Simulation summary

At the r²SCAN ΔSCF on HSE06 geometries level, a Ga atom (bonded to 3 N at 1.86 to 1.87 Å; 2.4 Å from the defect's centre; 0.8 Å into the GaN from the interface at the Ga face (0001) of GaN) at an N vacancy (charge +3; 1.6 Å into the GaN from the interface at the Ga face (0001) of GaN) in a stack of pseudomorphic Al0.25Ga0.75N/GaN(0001) (remark: atoms' shifts narrowly missed their lab check; one small model of the interface; the alloy is an ordered stand-in; a final state kept from drawing electrons into an empty level) shows an EB(Ga 2p, with defect) − EB(Ga 2p, same atom without defect) of 1.79 eV. At the HSE06 ΔSCF on r²SCAN geometries level, the nearest metal to an H on metal at interstitial H (charge -1) in amorphous oxide with a metal composition of In:Ga:Zn = 1:1:2 (remark: not checked against measurements; a learned potential made the glass; without the cell's charged background, about 0.2 eV higher per unit of positive charge; some sites include a lasting rearrangement of the glass; most sites probably have a lower form) shows a mean Ga 2p core-level binding-energy shift over 9 Ga sites (relative to the Ga mean in the defect-free film) of -0.13 eV, a minimum Ga 2p core-level binding-energy shift over 9 Ga sites (relative to the Ga mean in the defect-free film) of -0.37 eV, a Ga 2p chemical shift with respect to the average Ga 2p binding energy in the defect-free film, highest of 9 sites where that atom is gallium of 0.20 eV, a relative Ga 2p binding energy (Ga mean in the defect-free film set to zero), mean across the 4 sites with 3 O + 1 H coordination of -0.15 eV, a relative Ga 2p binding energy (Ga mean in the defect-free film set to zero), mean across the 4 sites with 4 O + 1 H coordination of -0.12 eV and a mean Zn 2p core-level binding-energy shift over 22 Zn sites (relative to the Zn mean in the defect-free film) of -0.06 eV. According to HSE06 ΔSCF on r²SCAN geometries, a Ga atom (with a share of the trapped electrons; neighbours O at 1.90 and 1.90 Å; nearest metal Zn at 2.55 Å; 2.42 Å from the defect) at an O vacancy holding one H (charge -1; as H on metal; the missing O was bonded to 2 In and 1 Ga; nearest metals In at 1.9 Å, In at 2.1 Å, Ga at 2.4 Å, Ga at 3.3 Å and Ga at 3.4 Å) in amorphous oxide with a metal composition of In:Ga:Zn = 3:2:1 (remark: not checked against measurements; a learned potential made the glass; it may ionize in a larger cell; metals trap two of the electrons, and in HSE06 such forms are almost never as stable as charge +1; without the cell's charged background, about 0.2 eV higher per unit of positive charge) has a ΔBE(Ga 2p) relative to the Ga mean in the defect-free film of -0.44 eV. According to LAK ΔSCF on r²SCAN geometries, a Ga atom (with a share of the trapped electrons; neighbours O at 1.87, 1.91 and 1.93 Å; nearest metal Ga at 2.49 Å; 2.54 Å from the defect) at interstitial H (charge -1; as a hydroxyl; nearest metals Ga at 2.5 Å, Zn at 2.6 Å, Zn at 2.8 Å, Zn at 2.8 Å and Ga at 3.1 Å) in amorphous Ga-Zn mixed oxide with a molar Ga-to-Zn ratio of 1:1 (remark: not checked against measurements; a learned potential made the glass; metals trap two of the electrons; includes a lasting rearrangement of the glass; without the cell's charged background, about 0.2 eV higher per unit of positive charge) has a ΔBE(Ga 2p) relative to the Ga mean in the defect-free film of -0.51 eV. According to HSE06 ΔSCF on r²SCAN geometries, a Ga atom (neighbours O at 1.85, 1.85 and 1.92 Å; H at 1.54 Å; nearest metal In at 3.04 Å; 1.54 Å from the defect) at interstitial H (charge -1; as H on metal; nearest metals Ga at 1.5 Å, Ga at 2.6 Å, Ga at 2.9 Å, In at 2.9 Å and Ga at 3.0 Å) in amorphous In-Ga mixed oxide with a molar In-to-Ga ratio of 1:1 (remark: not checked against measurements; a learned potential made the glass; usually not the lowest form at this charge; includes a lasting rearrangement of the glass; without the cell's charged background, about 0.2 eV higher per unit of positive charge) has a ΔBE(Ga 2p) relative to the Ga mean in the defect-free film of -0.45 eV. At the r²SCAN ΔSCF level, a Ga atom (neighbours O at 1.83, 1.85, 1.86 and 2.01 Å; nearest metal Zn at 3.15 Å; 3.86 Å from the defect) at an O vacancy (charge +2; the missing O was bonded to 1 Ga and 2 Zn; nearest metals Ga at 1.9 Å, Zn at 2.6 Å, Zn at 3.0 Å, Ga at 3.0 Å and Zn at 3.6 Å) in amorphous Ga-Zn mixed oxide with a molar Ga-to-Zn ratio of 1:2 (remark: not checked against measurements; a learned potential made the glass; without the cell's charged background, about 0.2 eV higher per unit of positive charge) shows a ΔBE(Ga 2p) relative to the Ga mean in the defect-free film of -0.33 eV. According to r²SCAN ΔSCF, a Ga atom (neighbours O at 1.85, 1.88 and 1.92 Å; H at 1.59 Å; nearest metal Ga at 3.16 Å; 1.59 Å from the defect) at an O vacancy holding one H (charge +1; as H on metal; the missing O was bonded to 2 Ga and 1 Zn; nearest metals Ga at 1.6 Å, Zn at 2.4 Å, Ga at 2.4 Å, Ga at 3.1 Å and Ga at 3.1 Å) in amorphous Ga-Zn mixed oxide with a molar Ga-to-Zn ratio of 2:1 (remark: not checked against measurements; a learned potential made the glass; without the cell's charged background, about 0.2 eV higher per unit of positive charge) has a ΔBE(Ga 2p) relative to the Ga mean in the defect-free film of 0.56 eV. According to r²SCAN ΔSCF, a Ga atom (neighbours O at 1.78, 1.82, 1.86 and 1.87 Å; nearest metal In at 3.04 Å) in amorphous In-Ga mixed oxide with a molar In-to-Ga ratio of 1:2 (undefected host, quenched structure no. 8) (remark: not checked against measurements; a learned potential made the glass) has a ΔBE(Ga 2p) relative to the Ga mean in the defect-free film of -0.44 eV.